DFT results

1. zinc telluride ZnTe (space group F4̄3m, no. 216), tungsten interstitial defect (Wᵢ): r2SCAN+rVV10 nearest-neighbour distance dNN of W (neighbour: Zn), charge +3 2.83 Å, nearest-neighbour distance dNN of W (neighbour: Zn), charge +2 2.68 Å, nearest-neighbour distance dNN of W (neighbour: Zn), charge +1 2.64 Å, nearest-neighbour distance dNN of W (neighbour: Zn), charge 0 2.65 Å